When a (100)-oriented orthorhombic ordered Cd0.4Hg0.4Zn0.2S surface (space group Imm2) (thickness t = 8.1 Å) is calculated with rSCAN (remark: doubtful: it includes the strain energy of another functional's geometry), the surface energy is 0.36 J/m².

We ran DFT (LDA) on a (001)-oriented B32 NaIn surface (thickness t = 5.6 Å) (remark: doubtful: it includes the strain energy of another functional's geometry) and found that its surface energy is 0.58 J/m².

We ran rev-vdW-DF2 on the (001) facet of orthorhombic zirconium platinum silicide (ZrPtSi) (space group Pnma) (thickness t = 18.8 Å) (remark: doubtful: it includes the strain energy of another functional's geometry) and found that its surface energy is 2.60 J/m².

We ran SevenNet-0 (machine-learned potential) on the (11-20) surface of TiWN (space group P3m1) (4.5 Å film) and found that its surface energy is 2.41 J/m².

We ran PET-OMAD-S (machine-learned potential) on the (010) surface of CuBiTeSe (space group Pmc21) (8.7 Å film) and found that its surface energy is 0.24 J/m².

We ran DFT-PBE on the (0001) facet of rhombohedral titanium oxide (Ti2O3) (space group R-3c) (thickness t = 9.2 Å) (remark: doubtful: it includes the strain energy of another functional's geometry) and found that its surface energy is 1.63 J/m².

When the (100) surface of KNi2Se2 (space group I4/mmm) (3.9 Å film) is calculated with WC, the surface energy is 0.49 J/m².

We ran MACE-MPA-0+D3(BJ) (machine-learned potential) on a (010)-oriented orthorhombic Ti2N2O surface (space group Cmc21) (thickness t = 6.0 Å) and found that its surface energy is 1.50 J/m².

We ran WC on the (110) surface of TaNb (space group Pm-3m) (11.6 Å film) (remark: doubtful: it includes the strain energy of another functional's geometry) and found that its surface energy is 2.42 J/m².

When the (110) facet of cubic WFe2Al intermetallic (space group Fm-3m) (thickness t = 6.2 Å) is calculated with DFT-PBE (remark: not the ground state), the surface energy is 2.48 J/m².

When the (11-20) surface of InAlAsSb (space group R3m) (7.9 Å film) is calculated with WC (remark: doubtful: it includes the strain energy of another functional's geometry), the surface energy is 0.38 J/m².

When the (110) facet of cubic Ga2Cu intermetallic (space group Fm-3m) (thickness t = 6.1 Å) is calculated with MACE-MPA-0 (machine-learned potential), the surface energy is 0.74 J/m².